Simulation summary

formula; space group; theory; remark; net magnetic moment μ [Bohr magnetons per atom]
hexagonal CaMn3Fe3P4; P-6m2; DFT (PBE); -; 0.55
orthorhombic RbAgO2; Cmcm; r²SCAN+rVV10; -; 0.00
cubic PtAlSb; F-43m; r2SCAN meta-GGA; -; 0.00
orthorhombic NaBaGdTe3; Cmcm; DFT (PBE); -; 0.00
tetragonal YNi4As2; P4_2/mnm; DFT (PBE); -; 0.00
Ca2NiTcO6; P21/c; r²SCAN+U; -; 0.10
U3Rh3Sb4; I-43d; DFT (PBE); -; 0.14
Chevrel phase LiMo6Se8; -; r2SCAN meta-GGA; the magnetic order is undecided; 0.03
orthorhombic Cs2PdBiP; Ama2; r2SCAN meta-GGA; -; 0.00
trigonal LiCdGaF6; P-31c; r2SCAN meta-GGA; -; 0.00
monoclinic In2ZrBr6; P2_1/c; r²SCAN+rVV10; -; 0.00
tetragonal SrNi2As2; I4/mmm; BEEF-vdW; -; 0.00